- SrRhAuGa2 (space group P4/nmm, No. 129), Ga_Sr^0 center, 30-site supercell: r2SCAN+SOC density of states within about 0.4 eV of the Fermi level 0.399 states/eV per atom
- Ga3AlP2Sb2 (space group Pmm2, No. 25), Hg_Ga center (site 2 of 3), 16.7% Hg doping: r2SCAN lattice constant a 3.998 Å, lattice constant b 4.163 Å, lattice constant c 11.95 Å, mean distance from the doped site to its 4 nearest neighbours 2.671 Å, change in volume per atom 1.897 %
- ScPd5Ge2 (space group Immm, No. 71): HSE06 computed band gap 0.00 eV
- Cs2Tl3IBr4 (space group Cm, No. 8): r2SCAN mean electron effective mass 0.88 m_e
- Ti8CN3 (space group P-4m2), neutral Ti vacancy (site 3 of 4), 24-atom cell, from the pure elements: PET-MAD-S 1.6 (machine-learned potential) formation energy 4.40 eV
- Ge4Si11C (space group Pm, No. 6), V_Si^0 center (site 8 of 11), 32-site supercell: r2SCAN density of states within about 0.4 eV of the Fermi level 0.138 states/eV per atom
- orthorhombic Cd2SnO4, Ge_Sn center, 1 out of 4: r2SCAN+rVV10 substitution energy 0.38 eV
- Ge7C (space group Pmm2), P substituting for Ge (site 2 of 5), 3.57% P: r2SCAN lattice constant a 3.849 Å, lattice constant b 7.643 Å, lattice constant c 5.344 Å, mean distance from the doped site to its nearest neighbour 1.863 Å, change in volume per atom -0.488 %
- Cu4Sb4SeS3Te4 (space group Pm, No. 6): MACE-MPA-0+D3(BJ) (machine-learned potential) volume 24.1 Å³/atom
- ScTi7Ni4 (space group Imma, No. 74), middle impurity pair: PBEsol density of states within about 0.4 eV of the Fermi level 1.375 states/eV per atom, interaction energy of the pair (negative for attraction) 0.007 eV
- Fe (space group P6/mmm, No. 191): r2SCAN (remark: doubtful: it relaxed to a cell whose proportions differ from the given one's by over 8%) net magnetic moment 2.85 μB/atom; vs lab value: Fe (Im-3m): saturation moment per atom = 2.22 μB (bulk)
- (100)-oriented K2TlVSe4 surface (space group I-42m, No. 121), d_slab = 7.8 Å: PBEsol surface energy 0.18 J/m2
- Bi3InTe6 (space group Cmc21, No. 36): SCAN+rVV10 (remark: doubtful: the gap is so narrow that the bands may be inverted) hole mass (harmonic mean over directions) 0.319 m_e
- Mn2Fe4Ga2C (space group P4/mmm, No. 123): r2SCAN formation energy -0.11 eV/atom
- (100)-oriented BeCu2Br4 surface (space group I-42m, No. 121), d_slab = 11.2 Å: sX-LDA electron affinity 3.40 eV
- CoPt3 (space group Pm-3m, No. 221), Cr_Co center, 1 out of 8: r2SCAN (remark: doubtful) net spin moment of the cell 22.95 μB
- NiAu3As8 (space group R-3), neutral Au vacancy, 24-atom cell: PBEsol density of states within about 0.4 eV of the Fermi level 0.392 states/eV per atom
- SnSi5 (space group P1, No. 1), V_Si^0 center (site 6 of 10), 36-atom host supercell, Sn-rich regime: r2SCAN (remark: doubtful) formation energy 2.05 eV
- MgHf2Ni2 (space group P4/mbm), (100) surface, 7.2 Å film: PBEsol work function 4.01 eV
- Ti3Cu2Al4 (space group C2/m, No. 12): PET-OMAD-S (machine-learned potential) bulk modulus 112 GPa
- BaPtBiO6 (space group P312, No. 149): OFR2 density of states within about 0.4 eV of the Fermi level 0.622 states/eV per atom
- Ta4AlC3 MAX phase, Ag_Al center, 16.7% Ag doping: PBEsol density of states within about 0.4 eV of the Fermi level 0.249 states/eV per atom
- MgZnS2 (space group Pnma), (001) surface, 6.9 Å film: PBEsol surface energy 0.37 J/m2
- Mo3S2Se4, As_S center (site 2 of 2) in a sheet, 16.7% As doping: PBEsol (remark: doubtful: the moment doesn't fit the electron count, so bands are partly filled on this k-mesh) net spin moment of the cell 0.537 μB, largest spin moment on one atom 0.079 μB
- AuAsS4 (space group P-1, No. 2), V_S^0 center (site 2 of 4), 36-site supercell: DD-PBE0 computed widest gap near the Fermi level 1.898 eV, computed gap between filled and empty levels 1.898 eV
- (101)-oriented Cs2SeF4Cl2 surface (space group I4/m, No. 87), d_slab = 5.8 Å: HSE06 computed band gap 4.12 eV
- Mg2RuSn (space group P63/mmc, No. 194), Sn_Mg^0 center, 32-site supercell, all Δμ = 0 relative to the elemental phases: OFR2 (remark: doubtful: it includes the strain energy of another functional's geometry) formation energy -0.24 eV
- Ba2Pd4ZnAs3 (space group P-4m2, No. 115), As_Pd^0 center (site 1 of 3), 30-site supercell, all Δμ = 0 relative to the elemental phases: OFR2 (remark: doubtful: it includes the strain energy of another functional's geometry) formation energy 1.14 eV
- Sr2CuAgZn (space group Cm, No. 8): r2SCAN transverse speed of sound in a polycrystal 1.674 km/s, elastic Debye temperature 188.1 K
- Ta2RuPt (space group I4/mmm, No. 139): HISS+SOC computed band gap 0.00 eV
- SrAg3Al2 (space group P6/mmm, No. 191), La_Sr center, 25% La doping: LDA density of states within about 0.4 eV of the Fermi level 0.502 states/eV per atom
- La2Ni3Si2, (001) slab, thickness ≈ 12 Å, indices referred to the ordered cell, Cu substituted for the outermost Ni: PBEsol mean distance to the nearest neighbour 2.524 Å, height between the outermost atoms 10.64 Å, distance from a replaced site to the nearest atom of the rest of the film 2.332 Å